Calculated properties

* Bi12Rh4Ca (Im-3, #204): r²SCAN+rVV10 K_0 81 GPa
* PdLi2Sb (F-43m, #216): r2SCAN meta-GGA K_0 73 GPa
* Fe2TlSe2 (Cmcm, #63): r2SCAN meta-GGA K_0 43 GPa
* alpha-Pt2Si: r2SCAN meta-GGA K_0 228 GPa
* Ag2NbHfGe4 (P4mm, #99): r2SCAN meta-GGA K_0 127 GPa
* Ti3Hf2N4 (P-3m1, #164): r2SCAN meta-GGA K_0 242 GPa
* DyB2C2 (P4/mbm, #127): r2SCAN meta-GGA K_0 190 GPa
* ZnIr2Y4 (R-3m, #166): r2SCAN meta-GGA K_0 94 GPa
* KTaP4O13 (P212121, #19): r2SCAN meta-GGA K_0 34 GPa
* Al2MnTe4 (I-42m, #121): r²SCAN+rVV10 K_0 35 GPa
* Ca3Ga2Al9 (Immm): r2SCAN meta-GGA K_0 60 GPa
* LuPtSi (Pnma): r2SCAN meta-GGA K_0 152 GPa
* GaNb5Sb2 (I4/mcm, #140): r2SCAN meta-GGA K_0 174 GPa
* In4PtPdY2 (Amm2, #38): r2SCAN meta-GGA K_0 96 GPa
* Ba3GeO5 (P4/ncc): r2SCAN meta-GGA K_0 62 GPa
* Ru2NpSi2 (I4/mmm, #139): r2SCAN meta-GGA K_0 151 GPa
* GaPtBa (P213, #198): r2SCAN meta-GGA K_0 58 GPa
* Al3NiY8 (P63mc, #186): r2SCAN meta-GGA K_0 55 GPa
* RhPSe (P213): r2SCAN meta-GGA K_0 159 GPa
* TiCoPtZn (F-43m): r2SCAN meta-GGA K_0 184 GPa
* Sc4AuC2Bi (P-6m2, #187): r2SCAN meta-GGA K_0 103 GPa
* TaTi2C2 (C2/c, #15): r2SCAN meta-GGA K_0 202 GPa
* molysite (FeCl3) (R-3): r²SCAN+U+rVV10 K_0 20 GPa
* PtRh2Mo (Ama2, #40): r2SCAN meta-GGA K_0 293 GPa
* ZnPdY2 (Fm-3m, #225): r2SCAN meta-GGA K_0 80 GPa
* MgCu2In2 (P-3m1): r2SCAN meta-GGA K_0 80 GPa
* η-carbide-type Zn3Zr3O: r2SCAN meta-GGA K_0 134 GPa
* C7H7LiO4 (P21/c, #14): r²SCAN+rVV10 K_0 16 GPa
* MgPo (F-43m, #216): r²SCAN+rVV10 K_0 33 GPa
* Al4Pt3IrCa2 (P-4m2, #115): r2SCAN meta-GGA K_0 121 GPa
* PtRb2Te2 (Immm, #71): r²SCAN+rVV10 K_0 27 GPa
* IrCo2 (C2/m, #12): r2SCAN meta-GGA K_0 232 GPa